Simulation summary

Task: estimate the RPBE result for CuAu-ordered Ga2SbAs (space group P-4m2) (remark: doubtful: it includes the strain energy of another functional's geometry).
Answer: energy relative to the composition-weighted average of GaAs and GaSb in their F-43m forms 27.93 meV/atom

Task: estimate the GFN1-xTB (tight binding) result for Sn5Si3 (space group P-43m).
Answer: cell volume per atom 28.9 Å³ per atom

Task: estimate the PBEsol result for MgCd2ZnTe4 (space group I-4).
Answer: bulk modulus 42 GPa

Q: What does SevenNet-l3i5 (machine-learned potential) give for Hf5N5SO (space group Cm)?
A: The bulk modulus is 163 GPa.

Q: What does MACE-MPA-0 (machine-learned potential) give for the (010) surface of WCrGe2Si2 (space group Amm2) (4.6 Å film)?
A: The γ_surf is 1.30 J m⁻².

Q: What does r2SCAN give for the (100) tantalum monoarsenide surface (space group I41md) (film thickness 6.9 Å)?
A: The γ_surf is 2.33 J m⁻².

Task: estimate the PBE result for a Mn-for-Co substitution in YCoGa5 (space group P4/mmm) (1 of 4 replaced).
Answer: substitution energy E_sub 0.68 eV

Q: What does r2SCAN give for the (100) osmium(IV) sulfide surface (space group Pnnm) (film thickness 9.0 Å)?
A: The γ_surf is 2.21 J m⁻².

Task: estimate the PBE result for Na2LiSn (space group P63/mmc).
Answer: D(E) averaged from about 0.2 eV below to about 0.2 eV above EF 0.744 states/eV per atom, modulus of rigidity (Hill average) 7.45 GPa, Young's modulus (Voigt–Reuss–Hill average) 19.66 GPa, elastic modulus C11 27.21 GPa, elastic modulus C12 16.93 GPa and elastic modulus C13 11.18 GPa

Task: estimate the HSE06@PBE result for the (001) hafnium(IV) silicate surface (space group P21/c) (film thickness 10.0 Å).
Answer: theoretical smallest valence-to-conduction band gap at the same k-point 5.056 eV

Task: estimate the r2SCAN result for the (11-20) Al2PAs surface (space group R3m) (film thickness 6.0 Å).
Answer: CBM depth below vacuum 5.07 eV

Task: estimate the PET-OMat-S (machine-learned potential) result for In2AlGaPAs3 (space group Pmm2).
Answer: bulk modulus 57 GPa

Task: estimate the PBEsol result for the (110) surface of RhCo4 (space group I4/m) (4.0 Å film) (remark: doubtful).
Answer: D(E) averaged from about 0.2 eV below to about 0.2 eV above EF 1.326 states/eV per atom

Q: What does PBEsol give for Cd4S2SeTe (space group Pm)?
A: The cell volume per atom is 27.8 Å³ per atom.

Q: What does r2SCAN give for the (11-20) PtAu surface (space group P-6m2) (film thickness 9.7 Å)?
A: The γ_surf is 1.42 J m⁻².

Q: What does SevenNet-l3i5 (machine-learned potential) give for a neutral missing O atom (next to 1 Zr) in lead zirconate titanate 50/50 (space group Pmm2) (pure-element reservoirs, 30-atom supercell)?
A: The formation energy is 4.77 eV.